Simulation summary

NbMoSe3Te (P3m1) was studied in r2SCAN meta-GGA, where its average DOS within approximately ±0.2 eV of the Fermi level equals 0.513 states/eV per atom.
Within HSE03, Mo2Si (I4/mcm) is found to have an average DOS within approximately ±0.2 eV of the Fermi level of 0.612 states/eV per atom.
Fe3InSn2 (P6/mmm) was studied in HSE12s (remark: not the ground state), where its average DOS within approximately ±0.2 eV of the Fermi level equals 0.376 states/eV per atom, its spin polarization near the Fermi level equals -38.03 % and its maximum spin magnetic moment on a single atom equals 3.173 μB.
NbNi2 (Immm) was studied in DFT-LDA, where its average DOS within approximately ±0.2 eV of the Fermi level equals 0.723 states/eV per atom and its average electron speed at the Fermi level equals 3.947 10⁵ m/s.
TiNbCuAl5 (P4/mmm) was studied in BEEF-vdW, where its average DOS within approximately ±0.2 eV of the Fermi level equals 0.741 states/eV per atom.
VTiSiC3 (P3m1) (at 1.5 GPa) was studied in BEEF-vdW, where its average DOS within approximately ±0.2 eV of the Fermi level equals 0.448 states/eV per atom.
Within r2SCAN+D3(BJ), ordered ReS1.5Se0.5 (Pm) is found to have an average DOS within approximately ±0.2 eV of the Fermi level of 0.272 states/eV per atom.
Within r2SCAN+D3(BJ)+SOC, CrB-type YGe (Cmcm) (+3.6% shear strain between [010] and [100]) is found to have an average DOS within approximately ±0.2 eV of the Fermi level of 0.454 states/eV per atom, an average electron speed at the Fermi level of 4.980 10⁵ m/s, an E_strained − E_unstrained of 5.191 meV per atom and a τ of 2.048 GPa.
Within r2SCAN+D3(BJ), TaMoRu3Pt3 (P-6m2) is found to have an average DOS within approximately ±0.2 eV of the Fermi level of 0.557 states/eV per atom.
Within DFT (PBEsol), Mg3Pt2ZnGa3 (P-62m) is found to have an average DOS within approximately ±0.2 eV of the Fermi level of 0.281 states/eV per atom.
Ga2PbTe4 (C2/m) was studied in DFT-LDA, where its average DOS within approximately ±0.2 eV of the Fermi level equals 0.236 states/eV per atom.
Ca2P (Pnnm) was studied in GAM, where its average DOS within approximately ±0.2 eV of the Fermi level equals 0.861 states/eV per atom.
Zr3In (Pmmm) was studied in DFT-LDA, where its average DOS within approximately ±0.2 eV of the Fermi level equals 1.159 states/eV per atom.
Ti4C2SiSn (P-6m2) was studied in r2SCAN-L, where its average DOS within approximately ±0.2 eV of the Fermi level equals 0.421 states/eV per atom.
Within HSE06 hybrid DFT, HfCu5Al4 (P4/mmm) is found to have an average DOS within approximately ±0.2 eV of the Fermi level of 0.296 states/eV per atom.
MgTiAuZn (F-43m) (on the lattice of MgZrAuZn) was studied in HSE06 hybrid DFT, where its average DOS within approximately ±0.2 eV of the Fermi level equals 0.417 states/eV per atom and its average electron speed at the Fermi level equals 5.165 10⁵ m/s.
Within WC, Pt2Ag2Zn (I4/mmm) is found to have an average DOS within approximately ±0.2 eV of the Fermi level of 0.304 states/eV per atom.
Ga2NP (P3m1) (+2.4% biaxial strain in the (10-10) plane) was studied in OFR2 (remark: doubtful: the average over energy may be far from the value at the Fermi level itself, and can even change the other way), where its average DOS within approximately ±0.2 eV of the Fermi level equals 0.080 states/eV per atom.
Within HSE06 hybrid DFT, Au2CrO2 (P-3m1) (on the lattice of Ag2CrO2) (remark: doubtful) is found to have an average DOS within approximately ±0.2 eV of the Fermi level of 0.237 states/eV per atom.
Within r2SCAN+SOC, VPt3 (Pm-3m) (+2% uniaxial strain along [111], other dimensions held) is found to have an average DOS within approximately ±0.2 eV of the Fermi level of 0.937 states/eV per atom, a maximum spin magnetic moment on a single atom of 1.702 μB and a maximum absolute m_orb over all atomic sites of 0.049 μB. When unstrained VPt3 (phase not stated) is measured, the ordered moment is 1 μB (for V, 1.7 K, atomically ordered).
Within HSE06 hybrid DFT, B27 TiSi (+1.6% biaxial strain in the (100) plane) is found to have an average DOS within approximately ±0.2 eV of the Fermi level of 0.190 states/eV per atom, an E_strained − E_unstrained of 7.030 meV per atom and a direction-averaged in-plane stress σ_ip (positive for tension) of 4.749 GPa.
TiSeTe (P3m1) (on the lattice of MnSeTe) was studied in rVV10, where its average DOS within approximately ±0.2 eV of the Fermi level equals 0.482 states/eV per atom and its average electron speed at the Fermi level equals 2.677 10⁵ m/s.
Within MS-PBEl, CoNiGe2Si2 (R-3m) is found to have an average DOS within approximately ±0.2 eV of the Fermi level of 0.190 states/eV per atom.
Within LAK, Pt2S2SeTe (Pm) (+0.75% shear strain between [010] and [100]) is found to have an average DOS within approximately ±0.2 eV of the Fermi level of 0.128 states/eV per atom.